Computed values

GLLB-SC gives ordered PbS₀.₂₅Se₀.₇₅ (Pmm2, orthorhombic) (remark: doubtful) a hole effective mass m_h* harmonically averaged over directions of 0.158 m0.
DFT-PBEsol predicts that BaSrHf₂O₆ (P4/mmm, tetragonal) (uniaxially strained by +2% along [001]) (remark: doubtful) has a hole effective mass m_h* harmonically averaged over directions of 1.236 m0.
PBE+D3 gives Ca5ZnO6 (P-6m2) a hole effective mass m_h* harmonically averaged over directions of 3.568 m0.
PW91 predicts that ordered Mg₀.₂₅Zn₀.₇₅O (Cm, monoclinic) ((001) plane strained biaxially by +4.5%) has a hole effective mass m_h* harmonically averaged over directions of 0.575 m0, an energy relative to the unstrained structure of 25.19 meV atom⁻¹ and an avg. in-plane stress (+ = tension) of 7.092 GPa.